Calculated properties

Crystal; Case; Theory; Result
aqueous [Zr(C5H7O2)2(H2O)4]²⁺; "square antiprismatic, singlet, ligand bound by 4 carbonyl O; ligand, in any protonation state: acetylacetonate"; B3LYP-D4/C-PCM with no outer waters; "d(O–H) of the most positively charged hydrogen 0.972 Å; vibrational zero-point energy 847.7 kJ/mol; coordination number of the Zr center 8"
aqueous [Hg(C3H2O4)(OH)(H2O)]⁻; "T-shaped, singlet, ligand bound by 1 carboxyl O; ligand, in any protonation state: malonate"; B3LYP-D4/C-PCM with no outer waters; "d(O–H) of the most positively charged hydrogen 0.969 Å; vibrational zero-point energy 236.4 kJ/mol; coordination number of the Hg center 3"
[Ag(C₃H₃O₄)(H₂O)₂] in water; "distorted T-shaped, singlet, ligand bound by 1 carboxyl O, protonated at carboxyl O; ligand, in any protonation state: malonate"; B3LYP-D4/C-PCM with no outer waters; "d(O–H) of the most positively charged hydrogen 0.971 Å; vibrational zero-point energy 292.6 kJ/mol; coordination number of the Ag center 3"
[TiO(C₃H₄O₃)(OH)₂]²⁻ dissolved in water; "distorted trigonal bipyramidal, singlet, ligand bound by 1 alcohol O and 1 carboxyl O; ligand, in any protonation state: L-lactate"; B3LYP-D4/C-PCM with no outer waters; "d(O–H) of the most positively charged hydrogen 0.968 Å; vibrational zero-point energy 261.3 kJ/mol; coordination number of the Ti center 5"
[Hf(C₇H₅O₂)(OH)₃(H₂O)₂] in water; "distorted pentagonal bipyramidal, singlet, ligand bound by 2 carboxyl O; ligand, in any protonation state: benzoate"; B3LYP-D4/C-PCM with no outer waters; "d(O–H) of the most positively charged hydrogen 0.971 Å; vibrational zero-point energy 499.5 kJ/mol; coordination number of the Hf center 7"